Simulation summary

Q: What does r²SCAN with hybrid band edges give for the interface between a-Nb0.7Er0.3O2.2 and 4H-SiC (remark: a learned potential made the glass; this method failed a lab check: barrier for electrons; 4f levels left out)?
A: The ΔE_c (Nb0.7Er0.3O2.2 relative to 4H-SiC) is -0.368 eV.

Q: What does r²SCAN+rVV10 with HSE06 band edges give for a film of Pb(111) on Al2O3(100) (β-gallia type)?
A: The Φ_Bn is 2.47 eV.

Q: What does r²SCAN+rVV10 with HSE06 band edges give for hexagonal Ti(10-10)/orthorhombic PbZrO3(011) (remark: this method failed a lab check: a barrier's change between two metals on one substrate)?
A: The Φ_Bn is 0.75 eV and the Φ_Bp is 2.79 eV.

Q: What does r²SCAN+rVV10 with HSE06 band edges give for a film of Ta(110) on lithium niobate-structured LiNbO3(11−20)?
A: The Φ_Bn is 0.89 eV.

Task: estimate the r²SCAN with hybrid band edges result for the interface between a-La0.7Mg0.3O1.35 and 4H-SiC (remark: a learned potential made the glass; this method failed a lab check: barrier for electrons).
Answer: ΔE_c (La0.7Mg0.3O1.35 relative to 4H-SiC) -0.201 eV

Q: What does r²SCAN with HSE06 band edges give for AlGaAs2(001) with an YRh5 overlayer (remark: this method failed its lab check)?
A: The Φ_Bn is 0.84 eV and the Φ_Bp is 0.90 eV.

Task: estimate the r²SCAN with HSE06 band edges result for BP(001) with an Al overlayer (remark: this method failed a lab check: a barrier's change between two contacts on one III–V crystal; this method failed a lab check: a barrier's change between two nitrides or other such compounds on Si or Ge).
Answer: Φ_Bn 0.85 eV and Φ_Bp 1.09 eV

Task: estimate the r²SCAN+rVV10 with HSE06 band edges result for cubic NiAl(111)/orthorhombic GdGaO3(110) (remark: this method failed a lab check: a barrier's change between two metals on one substrate; 4f levels left out).
Answer: Φ_Bn 2.04 eV and Φ_Bp 3.78 eV

Q: What does r²SCAN+rVV10 with HSE06 band edges give for I4/mmm Mn2Au(001) on P42/mnm MgTa2O6(100) (remark: this method failed a lab check: a barrier's change between two metals on one substrate)?
A: The Φ_Bn is 0.65 eV and the Φ_Bp is 3.79 eV.

Task: estimate the r²SCAN+rVV10 with HSE06 band edges result for hexagonal Ho(10-10)/monoclinic LuNbO4(010) (remark: this method failed a lab check: a barrier's change between two metals on one substrate; 4f levels left out).
Answer: Φ_Bn 0.58 eV and Φ_Bp 4.62 eV

Task: estimate the r²SCAN with hybrid band edges result for the interface between a-Zr0.8Mg0.2O1.8 and 4H-SiC (remark: a learned potential made the glass; this method failed a lab check: barrier for electrons).
Answer: ΔE_c (Zr0.8Mg0.2O1.8 relative to 4H-SiC) 0.545 eV

Q: What does r²SCAN with HSE06 band edges give for N-terminated diamond(110) with a Ru2Si overlayer (remark: this method failed its lab check)?
A: The Φ_Bn is 2.43 eV and the Φ_Bp is 2.86 eV.